DFT results

Q: What does HSEsol give for tetragonal CdCuLiGeS4 (space group I-4, No. 82)?
A: The magnetic moment is 0.00 μB per atom.

Task: estimate the DFT (r2SCAN) result for tetragonal PtPd6IrCo2 (space group P4/mmm, No. 123).
Answer: density 13.34 g/cm³, energy above competing phases 35 meV/atom, cohesive energy 4.70 eV/atom and states at Fermi level 1.06 per eV per atom

Q: What does HSEsol give for cubic BaH2 (space group Fm-3m, No. 225)?
A: The calculated band gap is 2.03 eV.

Task: estimate the HSE06 with spin-orbit coupling result for orthorhombic BiSn2Pt2NiZr2Lu (space group C2221, No. 20).
Answer: excess of the least direct gap over the band gap by HSE06 with spin-orbit coupling 0.05 eV and narrowing of HSE06's band gap by spin-orbit coupling 0.09 eV

Q: What does r2SCAN+rVV10 give for monoclinic In2Se3 (space group Cm, No. 8)?
A: The exfoliation energy is 35.8 meV/Å² and the exfoliation energy without the dispersion term is 21.3 meV/Å².

Task: estimate the DFT (r2SCAN) result for a (0001) slab of hexagonal ZnRbP (space group P63/mmc, No. 194) (remark: may be polar).
Answer: surface energy 0.87 J/m²

Q: What does DFT (r2SCAN) give for rhombohedral TaZr3N4 (space group R-3m, No. 166)?
A: The volume is 11.7 Å³ per atom.

Task: estimate the DFT (r2SCAN) result for a (010) slab of orthorhombic Ga8Pd3Tb3 (space group Imm2, No. 44).
Answer: surface energy 1.22 J/m²